First-principles data

Crystal & System & Method & Remark & Result \\
\hline
gas-phase reaction MoH2Cp2 + Si(O)(OSiH3)2 → MoH(OSiH(OSiH3)2)Cp2 & second reactant: a molecular model of a silanone, which is an Si=O; surface modeled: silica & transition-state theory with Eckart tunneling on ωB97M-V//ωB97X-D3(BJ) & not checked against measurements; overstated, as the saddle lies below the reactants & log10 of the reaction probability per collision (100 °C, high-pressure limit) -2.6; log10 of the reaction probability per collision (200 °C, high-pressure limit) -3.5; log10 of the reaction probability per collision (300 °C, high-pressure limit) -4.0; log10 of the reaction probability per collision (400 °C, high-pressure limit) -4.4 \\
gas-phase reaction Hf(CH3O)(MeCp)2(CH3) + cyclo[NHSiH2NHSiH2] → Hf(cyclo[NSiH2NHSiH2])(MeCp)2(CH3) + CH3OH & second reactant: a molecular model of a silazane ring of two Si; surface modeled: silicon nitride & transition-state theory with Eckart tunneling on ωB97M-V//ωB97X-D3(BJ) & not checked against measurements; a structure keeps a stray imaginary mode; part of the path wasn't followed, so the barrier may be higher & log10 of the reaction probability per collision (100 °C, high-pressure limit) -13.7; log10 of the reaction probability per collision (200 °C, high-pressure limit) -12.4; log10 of the reaction probability per collision (300 °C, high-pressure limit) -11.5; log10 of the reaction probability per collision (400 °C, high-pressure limit) -10.9 \\
clean (110) surface of tungsten & reaction Hf(NO3)4 → HfN4O12* (with its ring open) at a full inhibitor layer of aniline (bound by aniline → C6H6N* + ½ H2; 2.0 per nm²), surface cell area 1.48 nm², p = 10 Pa & transition-state theory on optB88-vdW//r²SCAN+rVV10 & not checked against measurements; from a constrained structure, not a true saddle; with estimated vibrations & log10 of the reaction probability per collision (250 °C) 0.0 \\
silylation channel of the gas-phase Rh(CH$_{2}$CHCH$_{2}$)$_{3}$ + SiH$_{2}$Cl$_{2}$ reaction leading to Rh(CH$_{2}$CHCH$_{2}$)$_{2}$(SiHCl$_{2}$) + CH$_{3}$CHCH$_{2}$ & - & transition-state theory with Eckart tunneling on ωB97M-V//ωB97X-D3(BJ) & not checked against measurements & log10 of the reaction probability per collision (100 °C, high-pressure limit) -10.0; log10 of the reaction probability per collision (200 °C, high-pressure limit) -9.1; log10 of the reaction probability per collision (300 °C, high-pressure limit) -8.5; log10 of the reaction probability per collision (400 °C, high-pressure limit) -8.1 \\
amorphous SiO2 with 4.1 OH per nm² & reaction [C4H9O3P]H* + Hf(OtBu)4 → [C4H9O3P]Hf(OtBu)3* + tBuOH (Hf(OtBu)4 = tetrakis(tert-butoxo)hafnium) at a full inhibitor layer of butylphosphonic acid (bound by BuPO3H2 + OH* → PC4H10O3* + H2O; 3.4 per nm²), 1.45 nm² cell, gas at 10 Pa & transition-state theory on r²SCAN+rVV10 & not checked against measurements; from a constrained structure, not a true saddle; one patch of a glass that a learned potential made; the slab has a lower form; the top may be a constrained point on the way into the layer; with estimated vibrations & log10 of the reaction probability per collision (250 °C) -7.5 \\
the gas-phase ligand exchange PtCl2(CO)2 + BH3 → PtHCl(CO)2 + BH2Cl & - & transition-state theory with Eckart tunneling on ωB97M-V//ωB97X-D3(BJ) & not checked against measurements; overstated, as the saddle lies below the reactants & log10 of the reaction probability per collision (100 °C, high-pressure limit) -2.8; log10 of the reaction probability per collision (200 °C, high-pressure limit) -3.2; log10 of the reaction probability per collision (300 °C, high-pressure limit) -3.4; log10 of the reaction probability per collision (400 °C, high-pressure limit) -3.5 \\
gas-phase reaction between AlH(CH$_{3}$)$_{2}$ and CH$_{3}$ yielding AlH(CH$_{2}$)(CH$_{3}$) and CH$_{4}$ by abstraction & - & transition-state theory with Eckart tunneling on ωB97M-V//ωB97X-D3(BJ) & - & log10 of the reaction probability per collision (100 °C, high-pressure limit) -9.6; log10 of the reaction probability per collision (200 °C, high-pressure limit) -8.5; log10 of the reaction probability per collision (300 °C, high-pressure limit) -7.7; log10 of the reaction probability per collision (400 °C, high-pressure limit) -7.1 \\
a-Si$_{3}$N$_{4}$ with an areal density of 4.3 per nm² for NH$_{2}$ and 4.3 per nm² for NH & reaction N-H* + GeCl4 → N-GeCl3* + HCl, surface cell area 1.16 nm², p = 10 Pa & transition-state theory on HSE06-D3(BJ)//r²SCAN+rVV10 & r2SCAN+rVV10 missed its lab check on sticking probabilities; its edge-sharing tetrahedra may be unusually reactive; one patch of a glass that a learned potential made; the slab has a lower form & log10 of the reaction probability per collision (250 °C) -0.7 \\
gas-phase silylation Rh(C2H4)2(acac) + SiH4 → Rh(C2H4)2(SiH3) + Hacac & Hacac: acetylacetone (enol), acac: acetylacetonate & transition-state theory with Eckart tunneling on ωB97M-V//ωB97X-D3(BJ) & not checked against measurements & log10 of the reaction probability per collision (100 °C, high-pressure limit) -17.9; log10 of the reaction probability per collision (200 °C, high-pressure limit) -14.7; log10 of the reaction probability per collision (300 °C, high-pressure limit) -12.6; log10 of the reaction probability per collision (400 °C, high-pressure limit) -11.1 \\
gas-phase oxidative-addition pathway from RhCl(CO)$_{2}$ + NH$_{3}$ to RhH(NH$_{2}$)Cl(CO)$_{2}$ & - & transition-state theory with Eckart tunneling on ωB97M-V//ωB97X-D3(BJ) & this method missed its lab check on rates; may be far slower at low pressure; the pair may be trapped as a complex & log10 of the reaction probability per collision (100 °C, high-pressure limit) -12.9; log10 of the reaction probability per collision (200 °C, high-pressure limit) -11.2; log10 of the reaction probability per collision (300 °C, high-pressure limit) -10.0; log10 of the reaction probability per collision (400 °C, high-pressure limit) -9.1 \\
gas-phase reaction Si(CH3)3(OCH3) + SiF(OH)(OSiH3)2 → Si(CH3)3(OSiF(OSiH3)2) + CH3OH & second reactant: a molecular model of a silanol beside a fluoride; surface modeled: silica & transition-state theory with Eckart tunneling on ωB97M-V//ωB97X-D3(BJ) & not checked against measurements & log10 of the reaction probability per collision (100 °C, high-pressure limit) -20.6; log10 of the reaction probability per collision (200 °C, high-pressure limit) -18.0; log10 of the reaction probability per collision (300 °C, high-pressure limit) -16.3; log10 of the reaction probability per collision (400 °C, high-pressure limit) -15.1 \\
reaction of ZrCl$_{4}$ with HI to form ZrCl$_{3}$I and HCl in the gas phase & - & transition-state theory with Eckart tunneling on ωB97M-V//ωB97X-D3(BJ) & this method missed its lab check on rates & log10 of the reaction probability per collision (100 °C, high-pressure limit) -9.2; log10 of the reaction probability per collision (200 °C, high-pressure limit) -8.0; log10 of the reaction probability per collision (300 °C, high-pressure limit) -7.1; log10 of the reaction probability per collision (400 °C, high-pressure limit) -6.5 \\